First-principles data

compound	system	theory	remark	result
amorphous SiO2 with 4.1 OH per nm²	band of the C-H stretch of CH2 bonded to C and N (the lower in wavenumber of 2 such; one mode per cell) at the reacting site after the step O-H* + Hf(NEtMe)4 → O-Hf(NEtMe)3* + HNEtMe, 1.5 nm² cell	r2SCAN+rVV10	such values missed their lab check in r2SCAN+rVV10; one small patch, and a learned potential made the glass; the product may have lower forms	ω_harm 2938 cm-1; 0→1 transition wavenumber (Morse oscillator estimate) 2805 cm-1; ν̃_harm with H replaced by ²H 2140 cm-1
clean Si(001)-(2×1) surface	band of the symmetric Si-Cl stretch of Cl bonded to Si (mixed with the skeletal bend at SiH bonded to C and two Cl; one mode per cell) at the reacting site after the step SiH2Cl2(g) → SiHCl2* + H* (at the two atoms of one dimer (bare Si and bare C)), 2.4 nm² per periodic cell	rev-vdW-DF2	the product may have lower forms	ω_harm 482 cm-1